We ran r2SCAN on a Si dangling bond (backed by three N) near the interface of Si3N4 on GaN(1-100) (5.0 Å into the amorphous Si3N4 from interface 2) (remark: one site in one model; shallow levels aren't counted) and found that its stable charge across the gap of GaN is 1 e.